Calculated properties

Q: What does ωB97M-V/C-PCM//B3LYP-D4 with no outer waters and a literature proton hydration energy give for [Pt(OH)4(H2O)2](aq) + NO3⁻(aq) + H⁺(aq) ⇌ [Pt(NO3)(OH)3(H2O)2](aq) + H2O (ligand, in any protonation state: nitrate) (remark: not checked against measurements, and ωB97M-V/SMD's mean absolute error on binding constants is 9.3 log units)?
A: The log10 of the equilibrium constant at 25 °C is 4.0.

Q: What does r2SCAN-D4/SMD//B3LYP-D4 with no outer waters give for the aqueous equilibrium [Sb(C2H3O2)(OH)2(H2O)] + C2H4O2 ⇌ [Sb(C2H3O2)2(OH)(H2O)] + H2O (ligand, in any protonation state: acetate) (remark: not checked against measurements, and ωB97M-V/SMD's mean absolute error on binding constants is 9.3 log units)?
A: The log10 of the equilibrium constant at 25 °C is -1.5.

Task: estimate the LC-ωPBE-D3(BJ)/SMD//B3LYP-D4 with no outer waters result for the complexation of aqueous [Zr(OH)4(H2O)2] by C8H6O4 to form [Zr(C8H4O4)(OH)2(H2O)3] with loss of H2O (ligand, in any protonation state: phthalate) (remark: not checked against measurements, and ωB97M-V/SMD's mean absolute error on binding constants is 9.3 log units).
Answer: log10 of the equilibrium constant at 25 °C 7.6

Q: What does PBE0-D3(BJ)/SMD//B3LYP-D4 with 12 explicit outer waters give for the conversion of [Ge(OH)4] to [Ge(C6H5O3)(OH)3(H2O)] by uptake of one C6H6O3 molecule in water (ligand, in any protonation state: maltolate) (remark: not checked against measurements, and ωB97M-V/SMD's mean absolute error on binding constants is 2.5 log units)?
A: The log10 of the equilibrium constant at 25 °C is 3.6.

Q: What does LC-ωPBE-D3(BJ)/SMD//B3LYP-D4 with no outer waters give for ligand substitution in aqueous medium ([Zr(OH)4(H2O)2] + C3H7NO3 ⇄ [Zr(C3H6NO3)(OH)3(H2O)] + 2 H2O) (ligand, in any protonation state: L-serinate) (remark: not checked against measurements, and ωB97M-V/SMD's mean absolute error on binding constants is 9.3 log units)?
A: The log10 of the equilibrium constant at 25 °C is 7.4.

Task: estimate the LC-ωPBE-D3(BJ)/SMD//B3LYP-D4 with no outer waters result for the aqueous equilibrium [TiO(C2H4NO2)(OH)3(H2O)]²⁻ + C2H5NO2 ⇌ [TiO(C2H4NO2)2(OH)2]²⁻ + 2 H2O (ligand, in any protonation state: glycinate) (remark: not checked against measurements, and ωB97M-V/SMD's mean absolute error on binding constants is 9.3 log units).
Answer: log10 of the equilibrium constant at 25 °C 9.0

Task: estimate the ωB97M-V/C-PCM//B3LYP-D4 with no outer waters result for the aqueous equilibrium [Ge(OH)5]⁻ + C6H5NO2 ⇌ [Ge(C6H4NO2)(OH)4]⁻ + H2O (ligand, in any protonation state: picolinate) (remark: not checked against measurements, and ωB97M-V/SMD's mean absolute error on binding constants is 9.3 log units).
Answer: log10 of the equilibrium constant at 25 °C 7.3

Q: What does ωB97M-V/SMD//B3LYP-D4 with 12 explicit outer waters give for the complexation of aqueous [Pt(OH)4(H2O)2] by NH3 to form [Pt(NH3)(OH)4(H2O)] with loss of H2O (remark: not checked against measurements, and ωB97M-V/SMD's mean absolute error on binding constants is 2.5 log units)?
A: The log10 of the equilibrium constant at 25 °C is 12.7 and the standard Gibbs energy of reaction at 25 °C is -72.6 kJ/mol.

Task: estimate the ωB97M-V/C-PCM//B3LYP-D4 with no outer waters result for complex formation in water (H3PO4 + [Ge(HPO4)(OH)4]²⁻ → [Ge(HPO4)(H2PO4)(OH)3(H2O)]²⁻) (ligand, in any protonation state: phosphate) (remark: not checked against measurements, and ωB97M-V/SMD's mean absolute error on binding constants is 9.3 log units).
Answer: log10 of the equilibrium constant at 25 °C 8.6

Q: What does ωB97M-V/SMD//B3LYP-D4 with no outer waters give for the complexation of aqueous [B(H3SiO4)(OH)2] by H4SiO4 to form [B(H3SiO4)2(OH)] with loss of H2O (ligand, in any protonation state: silicate) (remark: not checked against measurements, and ωB97M-V/SMD's mean absolute error on binding constants is 9.3 log units)?
A: The log10 of the equilibrium constant at 25 °C is -2.5 and the standard Gibbs energy of reaction at 25 °C is 14.0 kJ/mol.

Task: estimate the r2SCAN-D4/SMD//B3LYP-D4 with no outer waters result for ligand substitution in aqueous medium ([Mo(OH)4(H2O)2] + C3H4O4 ⇄ [MoO(C3H2O4)(H2O)3] + 2 H2O) (ligand, in any protonation state: malonate) (remark: not checked against measurements, and ωB97M-V/SMD's mean absolute error on binding constants is 9.3 log units).
Answer: log10 of the equilibrium constant at 25 °C 5.1

Q: What does LC-ωPBE-D3(BJ)/SMD//B3LYP-D4 with no outer waters give for the conversion of [B(C2H4NO2)(OH)2] to [B(C2H4NO2)(C2H5NO2)(OH)2] by uptake of one C2H5NO2 molecule in water (ligand, in any protonation state: glycinate) (remark: not checked against measurements, and ωB97M-V/SMD's mean absolute error on binding constants is 9.3 log units)?
A: The log10 of the equilibrium constant at 25 °C is -6.0.

Q: What does r2SCAN-D4/SMD//B3LYP-D4 with 12 explicit outer waters give for the aqueous ligand-exchange step [As(C2O4)(OH)4]⁻ + C2H2O4 = [As(C2O4)2(OH)2]⁻ + 2 H2O (ligand, in any protonation state: oxalate) (remark: not checked against measurements, and ωB97M-V/SMD's mean absolute error on binding constants is 2.5 log units)?
A: The log10 of the equilibrium constant at 25 °C is -1.9.

Q: What does PBE0-D3(BJ)/SMD//B3LYP-D4 with 12 explicit outer waters give for the aqueous-phase ligand substitution step [SiO2(OH)2]²⁻ + C7H6O3 ⇄ [SiO(C7H4O3)(OH)2]²⁻ + H2O (ligand, in any protonation state: salicylate) (remark: not checked against measurements, and ωB97M-V/SMD's mean absolute error on binding constants is 2.5 log units)?
A: The log10 of the equilibrium constant at 25 °C is 3.8.

Q: What does ωB97M-V/SMD//B3LYP-D4 with 12 explicit outer waters plus a DLPNO-CCSD(T) correction found without them give for ligand substitution in aqueous medium ([Zr(OH)4(H2O)2] + C4H4O4 ⇄ [Zr(C4H2O4)(OH)2(H2O)2] + 2 H2O) (ligand, in any protonation state: maleate) (remark: not checked against measurements, and ωB97M-V/SMD's mean absolute error on binding constants is 2.5 log units)?
A: The log10 of the equilibrium constant at 25 °C is 9.0.

Q: What does ωB97M-V/C-PCM//B3LYP-D4 with no outer waters give for ligand substitution in aqueous medium ([RuO(OH)4] + C2H2O4 ⇄ [RuO2(C2O4)(H2O)] + 2 H2O) (ligand, in any protonation state: oxalate) (remark: not checked against measurements, and ωB97M-V/SMD's mean absolute error on binding constants is 9.3 log units)?
A: The log10 of the equilibrium constant at 25 °C is -4.2.

Task: estimate the r2SCAN-D4/SMD//B3LYP-D4 with 12 explicit outer waters result for the aqueous ligand-exchange step [TaO(OH)4(H2O)]⁻ + C2H4O3 = [Ta(C2H2O3)(OH)4]⁻ + 2 H2O (ligand, in any protonation state: glycolate) (remark: not checked against measurements, and ωB97M-V/SMD's mean absolute error on binding constants is 2.5 log units).
Answer: log10 of the equilibrium constant at 25 °C 10.3

Task: estimate the PBE0-D3(BJ)/SMD//B3LYP-D4 with 12 explicit outer waters result for the aqueous equilibrium [Ge(C2O4)2(OH)2]²⁻ + C2H2O4 ⇌ [Ge(C2O4)3]²⁻ + 2 H2O (ligand, in any protonation state: oxalate) (remark: not checked against measurements, and ωB97M-V/SMD's mean absolute error on binding constants is 2.5 log units).
Answer: log10 of the equilibrium constant at 25 °C 1.6

Q: What does LC-ωPBE-D3(BJ)/SMD//B3LYP-D4 with no outer waters give for the aqueous reaction of [VO(C2H5NO2)(OH)2(H2O)2]⁺ with C2H5NO2 to form [VO2(C2H5NO2)2(H2O)]⁺ and 2 H2O (ligand, in any protonation state: glycinate) (remark: not checked against measurements, and ωB97M-V/SMD's mean absolute error on binding constants is 9.3 log units)?
A: The log10 of the equilibrium constant at 25 °C is 6.1.

Q: What does LC-ωPBE-D3(BJ)/SMD//B3LYP-D4 with no outer waters give for the aqueous equilibrium [WO2(C2H4NO2)(OH)2]⁻ + C2H5NO2 ⇌ [WO3(C2H4NO2)(C2H5NO2)]⁻ + H2O (ligand, in any protonation state: glycinate) (remark: not checked against measurements, and ωB97M-V/SMD's mean absolute error on binding constants is 9.3 log units)?
A: The log10 of the equilibrium constant at 25 °C is -1.1.

Task: estimate the r2SCAN-D4/SMD//B3LYP-D4 with 12 explicit outer waters result for the aqueous ligand-exchange step [As(C6H4O2)(OH)4]⁻ + C6H6O2 = [As(C6H4O2)2(OH)2]⁻ + 2 H2O (ligand, in any protonation state: catecholate) (remark: not checked against measurements, and ωB97M-V/SMD's mean absolute error on binding constants is 2.5 log units).
Answer: log10 of the equilibrium constant at 25 °C 5.0

Q: What does ωB97M-V/SMD//B3LYP-D4 with 12 explicit outer waters give for [TiO(H2O)5]²⁺ + C6H6O ⇌ [Ti(C6H5O)(OH)(H2O)4]²⁺ + H2O in water (ligand, in any protonation state: phenolate) (remark: not checked against measurements, and ωB97M-V/SMD's mean absolute error on binding constants is 2.5 log units)?
A: The log10 of the equilibrium constant at 25 °C is 3.4 and the standard Gibbs energy of reaction at 25 °C is -19.2 kJ/mol.

Task: estimate the r2SCAN-D4/SMD//B3LYP-D4 with no outer waters result for ligand substitution in aqueous medium ([Mo(OH)4(H2O)2] + C6H8O7 ⇄ [Mo(C6H6O7)(OH)2(H2O)] + 3 H2O) (ligand, in any protonation state: citrate) (remark: not checked against measurements, and ωB97M-V/SMD's mean absolute error on binding constants is 9.3 log units).
Answer: log10 of the equilibrium constant at 25 °C 12.0

Task: estimate the DLPNO-CCSD(T)/CBS//B3LYP-D4 plus ωB97M-V/SMD solvation with no outer waters result for the aqueous equilibrium [WO4]²⁻ + C7H6O3 ⇌ [WO2(C7H4O3)(OH)2]²⁻ (ligand, in any protonation state: salicylate) (remark: not checked against measurements, and ωB97M-V/SMD's mean absolute error on binding constants is 9.3 log units).
Answer: log10 of the equilibrium constant at 25 °C 3.9

Task: estimate the PBE0-D3(BJ)/SMD//B3LYP-D4 with no outer waters result for the complexation of aqueous [NbO(H3SiO4)(OH)2(H2O)2] by H4SiO4 to form [NbO(H3SiO4)2(OH)(H2O)2] with loss of H2O (ligand, in any protonation state: silicate) (remark: not checked against measurements, and ωB97M-V/SMD's mean absolute error on binding constants is 9.3 log units).
Answer: log10 of the equilibrium constant at 25 °C 2.1

Q: What does ωB97M-V/C-PCM//B3LYP-D4 with no outer waters give for the complexation of aqueous [Hf(C6H4O2)(OH)2(H2O)2] by C6H6O2 to form [Hf(C6H4O2)2(H2O)3] with loss of H2O (ligand, in any protonation state: catecholate) (remark: not checked against measurements, and ωB97M-V/SMD's mean absolute error on binding constants is 9.3 log units)?
A: The log10 of the equilibrium constant at 25 °C is 2.5.

Task: estimate the PBE0-D3(BJ)/SMD//B3LYP-D4 with no outer waters result for the aqueous equilibrium [Hf(OH)4(H2O)2] + C4H4O4 + H2O ⇌ [Hf(C4H2O4)(OH)2(H2O)5] (ligand, in any protonation state: maleate) (remark: not checked against measurements, and ωB97M-V/SMD's mean absolute error on binding constants is 9.3 log units).
Answer: log10 of the equilibrium constant at 25 °C 2.7

Task: estimate the r2SCAN-D4/SMD//B3LYP-D4 with 12 explicit outer waters result for complex formation in water (C6H6O + [WO4]²⁻ → [WO3(C6H5O)(OH)]²⁻) (ligand, in any protonation state: phenolate) (remark: not checked against measurements, and ωB97M-V/SMD's mean absolute error on binding constants is 2.5 log units).
Answer: log10 of the equilibrium constant at 25 °C -4.3

Q: What does ωB97M-V/SMD//B3LYP-D4 with no outer waters give for the aqueous ligand-exchange step [TaO(C6H4O2)(OH)2(H2O)]⁻ + C6H6O2 = [Ta(C6H4O2)2(OH)2]⁻ + 2 H2O (ligand, in any protonation state: catecholate) (remark: not checked against measurements, and ωB97M-V/SMD's mean absolute error on binding constants is 9.3 log units)?
A: The log10 of the equilibrium constant at 25 °C is 7.5 and the standard Gibbs energy of reaction at 25 °C is -42.9 kJ/mol.

Task: estimate the DLPNO-CCSD(T)/CBS//B3LYP-D4 plus ωB97M-V/SMD solvation with no outer waters result for the aqueous reaction [SiO(OH)3]⁻ + C9H7NO → [Si(C9H6NO)(OH)4]⁻ (ligand, in any protonation state: 8-hydroxyquinolinate) (remark: not checked against measurements, and ωB97M-V/SMD's mean absolute error on binding constants is 9.3 log units).
Answer: log10 of the equilibrium constant at 25 °C -4.2

Task: estimate the DLPNO-CCSD(T)/CBS//B3LYP-D4 plus ωB97M-V/SMD solvation with no outer waters result for the aqueous-phase ligand substitution step [TiO(OH)4]²⁻ + C6H6O ⇄ [TiO(C6H5O)(OH)3]²⁻ + H2O (ligand, in any protonation state: phenolate) (remark: not checked against measurements, and ωB97M-V/SMD's mean absolute error on binding constants is 9.3 log units).
Answer: log10 of the equilibrium constant at 25 °C 3.3

Task: estimate the r2SCAN-D4/SMD//B3LYP-D4 with 12 explicit outer waters result for the aqueous equilibrium [Ru(OH)4(H2O)2] + C2H2O4 ⇌ [RuO(C2O4)(H2O)3] + 2 H2O (ligand, in any protonation state: oxalate) (remark: not checked against measurements, and ωB97M-V/SMD's mean absolute error on binding constants is 2.5 log units).
Answer: log10 of the equilibrium constant at 25 °C 6.0